(001) Co5Ir2 surface (No. 12), 16.8 Å thick film by PBEsol+DMFT => max. long-lived d moment (PM state) 1.147 μ_B, largest instantaneous d-electron local moment 1.773 μ_B, quasi-particle mass in units of the bare band mass 2.029
Sn3PdBa, (100)-oriented slab, film thickness ~10 Å by DFT (r2SCAN) => workfunction 3.82 eV
Pb2SBr2 (No. 63) by hybrid DFT (HSE06) => theoretical Eg (direct) 2.639 eV
Ni5Ge (No. 65) by DFT-PBEsol => density of states within about 0.2 eV of the Fermi energy 1.268 states/eV per atom, spin polarization near the Fermi level -24.09 %, isotropic shear modulus μ (Hill approximation) 82.81 GPa, E_Hill 220.9 GPa, maximum spin magnetic moment on a single atom 0.158 μ_B, νH 0.334
(100) In3Zr2Sc surface (No. 65), 4.4 Å thick film by hybrid DFT (HSE06) => workfunction 3.76 eV
Ni7Fe2 (No. 162), neutral V_Fe, periodic cell with 27 atoms by DFT (r2SCAN) => density of states within about 0.4 eV of the Fermi energy 0.922 states/eV per atom, spin polarization near the Fermi level -64.99 %, maximum spin magnetic moment on a single atom 3.151 μ_B
Bi4Y5Te (No. 87), neutral Y_Bi, periodic cell with 30 atoms by DFT-PBEsol => density of states within about 0.4 eV of the Fermi energy 0.488 states/eV per atom
cesium tin(IV) chloride (No. 164), neutral V_Cl, pure-element reservoirs, 27-atom supercell by DFT-PBEsol => defect formation energy 2.09 eV
(100) CuAg4 surface (No. 63), 4.0 Å thick film by HSEsol => theoretical band gap Eg 0.00 eV
(010) monoclinic BiBa2SbO6 surface, 12.0 Å thick film by HISS (remark: doubtful: it includes the strain energy of another functional's geometry) => E_surf 0.84 J m-2
RuAl2 (Fddd), Hf substituting for Al, 1 in 16 by DFT (r2SCAN) => substitutional energy 1.63 eV
(001) RhAsP surface (No. 14), 8.2 Å thick film by hybrid DFT (HSE06) => theoretical band gap Eg 0.00 eV